Task: estimate the RPBE//r2SCAN+rVV10 result for the etch step (*Si)2(*SiH)Si• + Cl2(g) → (*Si)2(*SiH)SiCl + Cl(g) (the dangling bond taking Cl from Cl2) on Si(100)-(2×1), with one H on each dimer atom (1.18 nm² cell) (remark: not checked against measurements; without the halogen atom's spin-orbit coupling).
Answer: adsorption energy ΔE_ads of the unreacted species (more negative = more strongly bound) 0.11 eV

Task: estimate the r2SCAN+rVV10 result for the reaction Fe(CO)5 → Fe(CO)4* + CO (neutral ligand's displacement) on low-cristobalite SiO2(101) with 4.9 single silanol groups per square nanometre (1.63 nm² slab cell) (remark: not checked against measurements).
Answer: E_ads of the unreacted molecule (negative = bound) -0.54 eV, reaction energy ΔE, separated reactants → separated products 1.00 eV, reaction energy from separated reactants to adsorbed products, before desorption 0.73 eV and desorption energy E_des (gaseous product) 0.27 eV

Q: What does HSE06-D3(BJ)//r2SCAN+rVV10 give for the etch step ClF3(g) → ClF2 (on 1 Al and 1 O) + F (on 1 Al) (ClF3 breaking its Cl-F bond) on bare amorphous Al2O3 (1.11 nm² cell) (remark: not checked against measurements; one patch of a glass that a learned potential made)?
A: The adsorption energy ΔE_ads of the unreacted species (more negative = more strongly bound) is -0.93 eV.

Q: What does RPBE//r2SCAN+rVV10 give for the etch step (*N)2(*NH)SiF + HF(g) → (*N)2SiF2 + *NH2 (HF breaking the Si-N back bond (to *NH)) on amorphous Si3N4 surface terminated with 4.3 NH2 and 4.3 NH per nm² (Si site, starting coordination 1 F (1.61 Å) + 3 N (1.70, 1.78, 1.82 Å), rupture of the 1.70 Å bond, lateral cell area 1.16 nm²) (remark: not checked against measurements; a proton is already shared or passed in the adsorbed state; one patch of a glass that a learned potential made; one site of one small amorphous model; the surface is metastable, as it has a lower form)?
A: The adsorption energy ΔE_ads of the unreacted species (more negative = more strongly bound) is -0.40 eV.

Q: What does rev-vdW-DF2//r2SCAN+rVV10 give for the etch step (*Ge)3Ge(CH3) + H2O(g) → (*Ge)2Ge(CH3)(OH) + *GeH (H2O breaking the Ge-Ge back bond) on (111) surface of germanium with every outermost atom terminated by a single hydrogen atom (periodic slab with a lateral area of 1.25 nm²) (remark: not checked against measurements)?
A: The adsorption energy ΔE_ads of the unreacted species (more negative = more strongly bound) is -0.12 eV and the product energy relative to the separated reactants is 0.99 eV.

Task: estimate the rev-vdW-DF2//r2SCAN+rVV10 result for the etch step COF2(g) → COF (on 1 Ga and 1 O) + F (on 2 Zn), with the surface's O-Ga and In-O formed (COF2 breaking its C-F bond) on adsorbate-free amorphous InGaZnO4 (periodic slab with a lateral area of 1.16 nm²) (remark: not checked against measurements; one patch of a glass that a learned potential made; the adsorbed state is a chemically bound adduct; the path starts from an adduct).
Answer: adsorption energy ΔE_ads of the unreacted species (more negative = more strongly bound) -1.01 eV

Q: What does r2SCAN+rVV10 give for the etch step *TiF2 + HF(g) → *TiF2-F + H (on 1 F) (HF splitting its H-F bond; once the site has reacted with 2 HF) on clean anatase TiO2 (001) slab (lateral cell area of 1.28 nm²) (remark: not checked against measurements; the surface is metastable, as it has a lower form)?
A: The adsorption energy E_ads prior to reaction, with negative values for exothermic adsorption is -0.83 eV.

Q: What does r2SCAN+rVV10 give for the reaction NH3(g) + Cl* → NH2* + HCl(g) (exchange with a surface group; the molecule's H atom bonds to the surface group's Cl atom, and the rest of the molecule stays on the surface) at a surface In atom on otherwise unpassivated InN(11-20) surface (neighbouring N site occupied by H, cell area 1.40 nm²) (remark: not checked against measurements; the reference surface relaxed to a lower form; the surface rearranged as it relaxed)?
A: The E_ads of the unreacted molecule (negative = bound) is -1.76 eV and the reaction energy ΔE, separated reactants → separated products is 1.32 eV.

Q: What does ωB97M-V//r2SCAN+rVV10 give for the etch step COF2(g) → COF (on 1 O and 1 Zr) + F (on 2 Zr), with the surface's Zr-O and Zr-O formed, and Zr-O parted (COF2 breaking its C-F bond) on bare monoclinic ZrO2(001) (1.07 nm² cell) (remark: not checked against measurements; the surface is metastable, as it has a lower form)?
A: The adsorption energy E_ads prior to reaction, with negative values for exothermic adsorption is -0.70 eV and the reaction energy relative to the separated reactants is -3.85 eV.

Task: estimate the rev-vdW-DF2//r2SCAN+rVV10 result for the reaction Sb(CH3)3(g) → Sb(CH3)2* + CH3* (dissociative adsorption; Sb(CH3)2 goes to the As atom and CH3 to the Ga atom) at a threefold atom at the trench's edge and the dimer atom that it bears (bare Ga and bare As) on clean GaAs(001) beta2(2x4) (2.55 nm² slab cell) (remark: not checked against measurements).
Answer: E_ads of the unreacted molecule (negative = bound) -0.99 eV and reaction energy from separated reactants to product -1.16 eV

Task: estimate the ωB97M-V//r2SCAN+rVV10 result for the ligand transfer F* + SiBr(CH3)3 → Br* + SiF(CH3)3, which hands Br to a top Ga atom (originally bonded to 3 F and 2 O) on (010) surface of fluorinated β-Ga2O3, 11.6 F atoms/nm² (lateral cell area of 1.37 nm²) (remark: not checked against measurements; the surface is metastable, as it has a lower form).
Answer: adsorption energy E_ads prior to reaction, with negative values for exothermic adsorption -1.05 eV, reaction energy from the separated reactants to the adsorbed products, before desorption -1.48 eV and ΔEr between separated reactants and separated products, surface in its lowest-lying structure found -0.99 eV

Q: What does HSE06-D3(BJ)//r2SCAN+rVV10 with a ωB97M-V cluster correction give for the etch step (*C)3Si• + SF6(g) → (*C)3SiF + SF5(g) (the dangling bond taking F from SF6) on 4H-SiC(0001), with one H on each top Si atom (0.98 nm² cell) (remark: not checked against measurements; on the hexagonally stacked one of this polytype's two terraces)?
A: The adsorption energy ΔE_ads of the unreacted species (more negative = more strongly bound) is -0.14 eV, the overall reaction energy (isolated reactants to isolated products) is -2.36 eV, the reaction energy from separated reactants to adsorbed products is -2.63 eV and the desorption energy E_des of the volatile product is 0.27 eV.